* stannite CFTS, (100) surface, 10.8 Å film: DFT-PBEsol (remark: not the ground state) net moment 0.47 μB per atom
* monoclinic Mo<sub>4</sub>NbSSe<sub>9</sub> (Cm, monoclinic): r²SCAN+D3(BJ) mean spacing of the layers 6.330 Å
* rhombohedral ordered In<sub>0.5</sub>Al<sub>0.5</sub>P<sub>0.5</sub>As<sub>0.5</sub> (R3m, rhombohedral), neutral antisite aluminum on the phosphorus sublattice (next to 1 Al and 3 In), 32-atom cell, from the pure elements: DFT-r2SCAN (remark: doubtful) defect formation energy 3.18 eV
* MnAt2 (C2/m), neutral Mn-on-At antisite, 36-atom cell, Mn-rich: DFT-HSE06 (remark: doubtful: it includes the strain energy of another functional's geometry) defect formation energy 3.28 eV
* orthorhombic ordered Sb<sub>2</sub>Se<sub>1.5</sub>Te<sub>1.5</sub> (Immm, orthorhombic), (001) surface, 10.8 Å film: HSEsol (remark: doubtful) density of states within about 0.2 eV of the Fermi level 0.303 states/eV per atom
* monoclinic Fe<sub>3</sub>MnNiPd (Pm, monoclinic), cobalt replacing palladium, 1 in 6: DFT-HSE06 density of states within about 0.4 eV of the Fermi level 0.291 states/eV per atom, spin polarisation near the Fermi level -20.42 %
* hexagonal HfNi<sub>6</sub>Ta (P-6m2, hexagonal), aluminum replacing nickel (site 1 of 2), 1 in 18: DFT-HSE06 density of states within about 0.4 eV of the Fermi level 0.291 states/eV per atom
* cubic Mn<sub>3</sub>Rh (Pm-3m, cubic), (111) surface, 10.3 Å film: PET-OMat-S (machine-learned potential) surface energy 2.15 J/m²
* tetragonal TiS<sub>2</sub> (titanium disulfide) (I4<sub>1</sub>/amd, tetragonal), tin replacing titanium, 1 in 8: vdW-DF3-opt1 (remark: doubtful: it includes the strain energy of another functional's geometry) substitution energy 3.51 eV
* monoclinic Ge<sub>2</sub>SbTe<sub>4</sub> (C2/m, monoclinic), (110) surface, 11.6 Å film: DFT-r2SCAN density of states within about 0.2 eV of the Fermi level 0.278 states/eV per atom
* tetragonal Ga<sub>2</sub>HfTi<sub>2</sub> (P4/mbm, tetragonal), (100) surface, 10.8 Å film: WC (remark: doubtful: it includes the strain energy of another functional's geometry) surface energy 2.22 J/m²
* magnesium metasilicate post-perovskite, selenium replacing magnesium, 1 in 6: r²SCAN+rVV10 substitution energy 9.22 eV
* hexagonal GePdPt (P6<sub>3</sub>mc, hexagonal), (10-10) surface, 10.6 Å film: r²SCAN+SOC (remark: doubtful: it includes the strain energy of another functional's geometry) surface energy 1.75 J/m²
* monoclinic Se<sub>3</sub>V<sub>2</sub> (C2/m, monoclinic), two-dimensional (2D) nanosheet, 1 layer: r²SCAN+D3(BJ) (remark: doubtful: the average over energy may be far from the value at the Fermi level itself, and can even change the other way) density of states within about 0.2 eV of the Fermi level 0.363 states/eV per atom
* tetragonal Al<sub>3</sub>Ir<sub>2</sub>Mn (P4/mmm, tetragonal), mercury replacing aluminum (8-fold site), 1 in 12: DFT-r2SCAN lattice constant a 2.963 Å, lattice constant c 9.511 Å, mean distance from the doped site to its 8 nearest neighbours 2.711 Å, change in volume per atom 2.861 %
* rhombohedral Li<sub>4</sub>N<sub>2</sub>Zn (R-3m, rhombohedral): DFT (LDA) hole mass (harmonic mean over directions) 1.187 m_e
* triclinic AsBiMnO<sub>5</sub> (P-1, triclinic), chromium replacing manganese, 1 in 4: DFT-HSE06 (remark: doubtful) calculated widest gap near the Fermi level 2.406 eV
* Ag<sub>2</sub>Pt, (10-11) surface slab, about 11 Å thick ({511} on the underlying cubic axes), with Au for the outermost Ag: rev-vdW-DF2 density of states within about 0.2 eV of the Fermi level 0.397 states/eV per atom
* HfZrS2Te2, Ti substituting for Hf in a sheet, 1 in 6: DFT-HSE06 (remark: doubtful: it includes the strain energy of another functional's geometry) substitution energy 0.69 eV
* tetragonal ordered HgS<sub>0.25</sub>Se<sub>0.25</sub>Te<sub>0.5</sub> (I-42m, tetragonal), neutral antisite mercury on the sulfur sublattice, 32-atom cell: DFT (LDA) calculated gap between filled and empty levels 0.000 eV
* Ru2Co2NiSi10 (C2/m): DFT-PBEsol elastic Debye temperature 482.7 K
* monoclinic Br<sub>3</sub>Cd<sub>3</sub>Sb (Pm, monoclinic), mercury replacing cadmium (site 1 of 3), 1 in 12: DFT-HSE06 calculated widest gap near the Fermi level 1.336 eV, calculated gap between filled and empty levels 1.336 eV
* Ca7Mg2SN5 (P1), middle pair: DFT-r2SCAN (remark: doubtful: the reference from which the result counts may be unsound) interaction energy of the pair (negative for attraction) 0.687 eV
* tetragonal CoHf<sub>3</sub>Rh<sub>2</sub> (P4/mmm, tetragonal), iridium replacing rhodium, 25% Ir: MS-B86bl density of states within about 0.4 eV of the Fermi level 0.691 states/eV per atom, spin polarisation near the Fermi level 8.30 %, net spin moment of the cell 3.227 μB, largest spin moment on one atom 1.499 μB
* Li2RaSiS4 (I-42m), (100) surface, 13.2 Å film: DFT-HSE06 electron affinity 2.75 eV
* tetragonal Fe<sub>5</sub>NbV<sub>4</sub> (P4/mmm, tetragonal), ruthenium replacing iron (14-fold site), 1 in 20: DFT-PBEsol density of states within about 0.4 eV of the Fermi level 1.095 states/eV per atom, spin polarisation near the Fermi level 25.52 %, net spin moment of the cell 6.117 μB, largest spin moment on one atom 1.020 μB
* monoclinic Al<sub>4</sub>O<sub>11</sub>Y<sub>4</sub> (Pm, monoclinic), neutral aluminum vacancy (5-fold site), 38-atom cell: DFT-HSE06 calculated widest gap near the Fermi level 2.516 eV, calculated gap between filled and empty levels 1.787 eV, net spin moment of the cell 1 μB, largest spin moment on one atom 0.036 μB
* tetragonal AlCuV (P4/nmm, tetragonal), tungsten replacing vanadium, 1 in 8: DFT-HSE06 density of states within about 0.4 eV of the Fermi level 0.332 states/eV per atom
* monoclinic BrHIn (C2/m, monoclinic), (001) surface, 13.4 Å film: DFT-r2SCAN electron affinity 2.80 eV
* monoclinic Au<sub>3</sub>Ga<sub>2</sub>Y (C2/m, monoclinic): DFT-PBEsol density of states within about 0.4 eV of the Fermi level 0.347 states/eV per atom
* orthorhombic CuGaSeTe (I2<sub>1</sub>2<sub>1</sub>2<sub>1</sub>, orthorhombic): DFT-r2SCAN bulk modulus 61 GPa
* Sn2Si4C5Ge (P2), neutral C vacancy (site 2 of 3), 48-atom cell, from the pure elements: DFT-PBEsol defect formation energy 1.11 eV